DFT results

| Compound | Space group | Method | Result |
|---|---|---|---|
| intermetallic MgIr₂Al | Fm3̄m, No. 225 | DFT (PBE) | calculated band gap Eg 0.0 eV |
| CaSrTi2O6 | Amm2 | DFT (PBE) | formation energy from the elements -3.1 eV/atom |